{"compound": "monoclinic hafnium oxide", "system": "yttrium substituting for hafnium complexed with fluorine substituting for oxygen, charge -1, spin 1/2, on the O site with 3 Hf at a mean 2.08 Å, about C1 symmetry, nucleus: Hf with 7 O at 2.05 to 2.24 Å, 3.37 Å from the atom with the most spin", "method": "DD-PBE0 on HSE06 geometries", "remark": "hardly checked against measurements for such a metal; the orbital term is left out, and may be large; the isotropic part lacks core polarization", "¹⁷⁷Hf Fermi contact hyperfine interaction [MHz]": 19.1, "¹⁷⁷Hf anisotropic hyperfine parameter b (A∥ = a + 2b) [MHz]": -0.98}